r2SCANh predicts that AlScAs₂ (I4̄2d) has a formation enthalpy of -0.83 eV atom⁻¹.

DFT (r2SCAN) gives Lu2Ni11Si6 (R-3m) (no spin) a formation enthalpy of -0.59 eV atom⁻¹.

DFT (r2SCAN) predicts that Fe₄O₅ (Cmcm) has a formation enthalpy of -1.50 eV atom⁻¹.

DFT (r2SCAN) gives Mo₂KO₆ (Pmmn) a formation enthalpy of -2.09 eV atom⁻¹.

r2SCAN+rVV10 gives TlHg3O2F3 (C2) a formation enthalpy of -1.17 eV atom⁻¹.

DFT (PBE) predicts that ReLuO₂N₂ (Cmcm) has a formation enthalpy of -1.45 eV atom⁻¹.

DFT (r2SCAN) predicts that CoTaTe2 (P21/c) has a formation enthalpy of -0.31 eV atom⁻¹.

DFT (r2SCAN) predicts that MnLaSi₂ (Cmcm) has a formation enthalpy of -0.66 eV atom⁻¹.

DFT (PBE) predicts that SrTlI₃ (Cmcm) has a formation enthalpy of -1.30 eV atom⁻¹.

DFT (PBE) predicts that Pr₃O₃I₂Cl (C2/m) has a formation enthalpy of -2.75 eV atom⁻¹.

DFT (r2SCAN) predicts that PtCs₂As₂ (Pnma) has a formation enthalpy of -0.66 eV atom⁻¹.

DFT (r2SCAN) gives Sn₂Zn₂Sr (P2₁/m) a formation enthalpy of -0.40 eV atom⁻¹.

DFT (r2SCAN) gives Al₂Tm₅Sb (Fmmm) a formation enthalpy of -0.59 eV atom⁻¹.

hybrid DFT (HSE06) predicts that BeGeN2 (Pmc21) has a formation enthalpy of -0.69 eV atom⁻¹.

DFT (r2SCAN) gives In₄Sr (C2/m) a formation enthalpy of -0.29 eV atom⁻¹.

vdW-DF3-opt2 predicts that SrI2 (Pbcn) has a formation enthalpy of -1.70 eV atom⁻¹. Measurements on SrI2 (Pbca) find a formation enthalpy of -135.5 kcal/mol (298 K).